Simulation summary

According to DFT-r2SCAN, the (111) surface of MAB phase Mn2AlB2 in Cmmm has a work function of 4.77 eV.

At the r2SCAN+rVV10 level, the (110) surface of Zn4SeS3 in P-43m (against: ZnSe) shows a semilocal ionisation energy of 6.22 eV and a semilocal electron affinity of 3.82 eV.

According to DFT-HSE06, InBi$_{3}$O$_{6}$ in Cmc2$_{1}$, #36 has a computed least direct gap of 3.19 eV, a computed band gap with spin-orbit coupling of 2.80 eV and a density of 8.65 g/cm³.

According to DFT-r2SCAN, MgCd2Se3 in Cmc21 has an electronic permittivity by r2SCAN of 5.48.

According to r2SCAN+rVV10, a neutral vacant indium site in InBiTe in Pnma, #62 has a change of the net moment by a vacancy of 0.00 μB.

At the r2SCAN+rVV10 level, BiCdNa in Pnma, #62 shows a magnetic moment of 0.00 μB per atom.

According to DFT-r2SCAN, Zn$_{3}$Ni$_{2}$Si in Fd$\bar{3}$m, #227 has a magnetic moment of 0.00 μB per atom.

At the r2SCAN+rVV10, for its lowest face level, In$_{3}$Tb$_{10}$Sb$_{3}$ in P$\bar{6}$2m, #189 shows a surface energy of 1.06 J/m² and a work function of 3.09 eV.

According to DFT-HSE06, Mg$_{2}$Ge$_{2}$AsP$_{3}$ in C2, #5 has a complexity factor of the holes in HSE06 of 0.9, a hole mass in HSE06, in the lightest direction of 0.31 mₑ, a hole mass in HSE06, in the heaviest direction of 0.58 mₑ, a least vertical distance from the holes' band to the next, near its edge, in HSE06 of 0.16 eV, an assured complexity factor of the holes in HSE06 of 0.9 and an assured density-of-states mass of the holes in HSE06 of 0.41 mₑ.

At the DFT-r2SCAN level, Re$_{2}$Pr$_{3}$O$_{9}$ in P$\bar{1}$, #2 shows a density of 8.19 g/cm³ and an energy above competing phases of -5 meV/atom.

At the r2SCAN+rVV10 level, Pu$_{2}$PCl$_{2}$ in R$\bar{3}$m, #166 shows a bulk modulus of 29 GPa.

According to DFT-r2SCAN, a (101)-oriented RuYB$_{2}$ surface in Pnma, #62 has a surface energy of 1.78 J/m².